DFT results

- CaSi (Cmcm), randomly placed Si atoms on Ca sites, 6.2 per 100 lattice sites, or 12% of the Ca sites: DFT (PBEsol) (remark: many defects may have changed form on relaxing) typical distance from Ca to the nearest Ca 3.53 Å, typical distance from Ca to the nearest Si 2.99 Å, typical distance from Si to the nearest Si 2.41 Å